Crystal	Space group	System	Functional	Result	measured
monoclinic ZrPdS₄	No. 10	-1.2% biaxial strain in the (100) plane	rVV10	volume 20.7 Å³/atom	-
alpha-Ti₃Au	No. 221	-	DFT (PBEsol)	Poisson's ratio (Hill average) 0.413; longitudinal speed of sound in a polycrystal 4.596 km/s; transverse speed of sound in a polycrystal 1.768 km/s; elastic Debye temperature 235.8 K	-
trigonal TaNb₂N₃	No. 164	at 7.5 GPa	r2SCAN meta-GGA	change in volume -2.156 %	-
TiNbRu2	Pmma	-2% biaxial strain in the (001) plane	DFT (PBE)	lattice constant a 4.334 Å; lattice constant b 3.018 Å; lattice constant c 9.162 Å; density 9.503 g/cm³; mean distance to the nearest neighbour 2.631 Å; shortest distance from Ru to its first shell of neighbours 2.616 Å	-
tetragonal Ga₂S₂Te	No. 139	on the lattice of In2S2Te	DFT (PBEsol)	mean distance to the nearest neighbour 2.795 Å; mean distance from the Ga site to its 5 nearest neighbours 2.667 Å	-
monoclinic Na₄AgAlSn₂	No. 12	+1% uniaxial strain along [001]	DFT (PBEsol)	lattice constant a 7.814 Å; lattice constant b 9.532 Å; lattice constant c 5.609 Å; density 3.693 g/cm³; mean distance to the nearest neighbour 2.957 Å; shortest distance from Ag to its first shell of neighbours 2.762 Å	-
orthorhombic ordered PdGe₀.₅Si₀.₅	No. 31	+1% biaxial strain in the (100) plane	DFT (PBEsol)	volume 15.2 Å³/atom	-
rhombohedral CdZnSn₂O₆	No. 146	-	r2SCAN meta-GGA	lattice constant a 5.412 Å; lattice constant c 14.47 Å; density 6.940 g/cm³; mean distance to the nearest neighbour 2.065 Å; shortest distance from Sn to its first shell of neighbours 2.037 Å; longest distance from Sn to its first shell of neighbours 2.135 Å	-
trigonal ordered Ga₀.₇₅Al₀.₂₅As	No. 156	+3.6% uniaxial strain along [0001]	SevenNet-0+D3(BJ) (machine-learned potential)	volume 23.3 Å³/atom	-
orthorhombic MoCoNiSi₆	No. 44	-	DFT (PBE)	volume 14.0 Å³/atom	-
tetragonal BaNbMnSb₂	No. 119	-	DFT (PBEsol)	volume 25.5 Å³/atom	-
orthorhombic BST 50/50	No. 38	-	HSE06 hybrid DFT	calculated band gap 3.47 eV	Ba0.5Sr0.5TiO3 (alloy, Pm-3m): optical gap 3.2 eV (film, spin-coated at 8000 rpm on Si, annealed at 850 C, Tauc plot from reflectance)